First-principles data

With scalar-relativistic r²SCAN, we obtain for the Tl–Bi pair (neutral atoms, isolated) (energies in the center-of-mass system, collision at zero impact parameter, lowest state found) (remark: not checked against measurements; lacks spin-orbit coupling, which matters here) a distance of closest approach (at 1 eV) of 2.252 Å, a distance of closest approach (at 3 eV) of 2.108 Å, a distance of closest approach (at 10 eV) of 1.868 Å, a distance of closest approach (at 30 eV) of 1.620 Å and a distance of closest approach (at 100 eV) of 1.339 Å.
With scalar-relativistic CCSD(T), we obtain for the Sr–Mo pair (neutral atoms, isolated) (energies in the center-of-mass system, collision at zero impact parameter, lowest state found) (remark: not checked against measurements) a distance of closest approach (at 10 eV) of 1.692 Å, a distance of closest approach (at 30 eV) of 1.442 Å, a distance of closest approach (at 100 eV) of 1.158 Å, a distance of closest approach (at 300 eV) of 0.910 Å, a distance of closest approach (at 1000 eV) of 0.652 Å and a distance of closest approach (at 3000 eV) of 0.4659 Å.
Calculations on the Xe–Lu pair (neutral atoms, isolated) (energies in the center-of-mass system, collision at zero impact parameter, lowest state found) with scalar-relativistic r²SCAN (remark: not checked against measurements) yield a distance of closest approach (at 1000 eV) of 0.742 Å and a distance of closest approach (at 3000 eV) of 0.548 Å.
With scalar-relativistic CCSD(T), we obtain for the K–Mo pair (neutral atoms, isolated) (energies in the center-of-mass system, collision at zero impact parameter, lowest state found) (remark: not checked against measurements) a distance of closest approach (at 10 eV) of 1.657 Å, a distance of closest approach (at 30 eV) of 1.363 Å, a distance of closest approach (at 100 eV) of 1.055 Å, a distance of closest approach (at 300 eV) of 0.811 Å, a distance of closest approach (at 1000 eV) of 0.565 Å and a distance of closest approach (at 3000 eV) of 0.3862 Å.
With scalar-relativistic LDA, we obtain for the Li–Zr pair (neutral atoms, isolated) (energies in the center-of-mass system, collision at zero impact parameter, lowest state found) (remark: not checked against measurements) a distance of closest approach (at 1 eV) of 1.735 Å, a distance of closest approach (at 3 eV) of 1.489 Å, a distance of closest approach (at 10 eV) of 1.228 Å, a distance of closest approach (at 30 eV) of 0.987 Å, a distance of closest approach (at 100 eV) of 0.714 Å and a distance of closest approach (at 300 eV) of 0.4991 Å.
Calculations on the Be–Y pair (neutral atoms, isolated) (energies in the center-of-mass system, collision at zero impact parameter, lowest state found) with scalar-relativistic MP2 (remark: not checked against measurements) yield a distance of closest approach (at 1 eV) of 2.081 Å, a distance of closest approach (at 30 eV) of 1.063 Å, a distance of closest approach (at 100 eV) of 0.781 Å, a distance of closest approach (at 300 eV) of 0.543 Å, a distance of closest approach (at 1000 eV) of 0.3471 Å and a distance of closest approach (at 3000 eV) of 0.2035 Å.
With scalar-relativistic MP2, we obtain for an isolated pair of neutral Nb and Bi atoms (lowest electronic state found, head-on collision, by centre-of-mass energy) (remark: not checked against measurements; lacks spin-orbit coupling, which matters here) a distance of closest approach (at 1 eV) of 2.058 Å, a distance of closest approach (at 3 eV) of 1.977 Å, a distance of closest approach (at 10 eV) of 1.806 Å and a distance of closest approach (at 100 eV) of 1.271 Å.
Calculations on the S–Kr pair (neutral atoms, isolated) (energies in the center-of-mass system, collision at zero impact parameter, lowest state found) with scalar-relativistic Hartree-Fock (remark: not checked against measurements) yield a distance of closest approach (at 1000 eV) of 0.525 Å and a distance of closest approach (at 3000 eV) of 0.3474 Å.